We ran r2SCAN+U on Mg₁₄NiMnO₁₆ (P4/mmm, tetragonal) (at a temperature of 300 K) and found that its median free path (heat carriers) is 170 nm, its median speed (heat carriers) is 5.8 km/s and its median lifetime (heat carriers) is 31 ps.

We ran DFT-r2SCAN on Cu2Ge3O8 (C2/m) (at 300 K) and found that its median free path (heat carriers) is 63 nm, its median speed (heat carriers) is 3.8 km/s and its median lifetime (heat carriers) is 14 ps.